Computed values

Pd3P2S8 [#164], -1.5% (0001) biaxial strain, out-of-plane dimension fixed by PBE0@PBE -> computed lowest direct band-gap energy E_dir 3.433 eV